Simulation summary

r2SCAN meta-GGA run on Fe9LaSi4(001) slab in I4/mcm, tetragonal finished: electron work function = 3.21 eV
r2SCAN meta-GGA run on nickelskutterudite (NiAs3) in Im-3, cubic, (310)-oriented surface, no spin finished: electron work function = 4.91 eV
r2SCAN meta-GGA run on Co3Ti2Sc(213) slab in P4/mmm, tetragonal finished: electron work function = 3.54 eV
r2SCAN meta-GGA run on VTi4Ge3(11-22) slab in P-31m, trigonal finished: electron work function = 4.11 eV
r2SCAN meta-GGA run on Ti5MgN6(10-1) slab in C2/m, monoclinic finished: electron work function = 2.65 eV
r2SCAN meta-GGA run on Ni5Ir in C2/m, (100) surface finished: electron work function = 4.48 eV
r2SCAN meta-GGA run on HfCuSi in Pnma, (101) surface finished: electron work function = 4.58 eV
r2SCAN meta-GGA run on Ga4Co2Mn(101) slab in P4/mmm, tetragonal finished: electron work function = 4.28 eV
r2SCAN meta-GGA run on MgPdAu4 in C2/m, (100) surface finished: electron work function = 4.82 eV
r2SCAN meta-GGA run on Nb4LaO6(001) slab in P4/mmm, tetragonal finished: electron work function = 2.40 eV
r2SCAN meta-GGA run on Fe6Zn in R-3m, (11-23) surface finished: electron work function = 4.23 eV
r2SCAN meta-GGA run on Mn3W2Si(11-22) slab in P63/mmc, hexagonal finished: electron work function = 4.00 eV
r2SCAN meta-GGA run on Ti6GeN(0001) slab in R-3m, rhombohedral finished: electron work function = 4.29 eV
r2SCAN meta-GGA run on Ta4NiGa in P4/mcc, (111) surface, no spin finished: electron work function = 4.08 eV
r2SCAN meta-GGA run on AlFeMn2(110) slab in Imm2, orthorhombic finished: electron work function = 4.16 eV
r2SCAN meta-GGA run on Pt2TmB(11-20) slab in P6222, hexagonal finished: electron work function = 4.14 eV
r2SCAN meta-GGA run on FeMn3(012) slab in Pmmm, orthorhombic finished: electron work function = 4.46 eV
r2SCAN meta-GGA run on GaCr5(20-21) slab in P-3m1, trigonal finished: electron work function = 3.75 eV
r2SCAN meta-GGA run on CoMn2B2(041) slab in Cmmm, orthorhombic finished: electron work function = 4.53 eV
r2SCAN meta-GGA run on ZnTcHf2(210) slab in Fm-3m, cubic finished: electron work function = 3.93 eV
r2SCAN meta-GGA run on Heusler GaNbCo2(110) slab finished: electron work function = 4.43 eV
r2SCAN meta-GGA run on Fe6LiGe6(10-11) slab in P6/mmm, hexagonal finished: electron work function = 4.21 eV
r2SCAN meta-GGA run on Co3PdN in Pm-3m, (310) surface finished: electron work function = 4.41 eV
r2SCAN meta-GGA run on BaPtGe in P213, (100) surface finished: electron work function = 2.90 eV
r2SCAN meta-GGA run on B2 AlSc(211) slab finished: electron work function = 3.46 eV
r2SCAN meta-GGA run on C15 CaPt2 in Fd-3m, (311) surface finished: electron work function = 3.72 eV
r²SCAN+rVV10 run on Ga2Co(100) slab in P4/mmm, tetragonal, no spin finished: electron work function = 4.45 eV
r2SCAN meta-GGA run on Ti8C3N2(111) slab in C2/m, monoclinic finished: electron work function = 3.41 eV
r2SCAN meta-GGA run on Pt2ScB(11-20) slab in P6222, hexagonal finished: electron work function = 4.29 eV
r2SCAN meta-GGA run on ErMn2Ge2 in I4/mmm, (102) surface finished: electron work function = 3.83 eV
r2SCAN meta-GGA run on WSi in P213, (110) surface finished: electron work function = 4.87 eV
r2SCAN meta-GGA run on ZnRu2W(331) slab in Fm-3m, cubic finished: electron work function = 4.59 eV